Computed values

Formula, System, Functional, Remark, r(Si-O) [angstrom], r(Si-C) [angstrom], Substrate–adsorbate bond distance d(Si–O) [angstrom]
(101) surface of α-cristobalite SiO2 bearing 2.4 trimethylsiloxy and 2.4 OH groups per square nanometer, "surface Si atom (bonded to O and 2 C, and to O of the adsorbate; 1.2 Å below the adsorbate-free surface's top heavy atom) beside reacted butanal (turned into C5H11O (with CH3 from the slab, on Si)), 0.61 nm⁻² coverage", r²SCAN+rVV10, one of several forms of this termination; other products may be lower, 1.65, 1.85, 1.64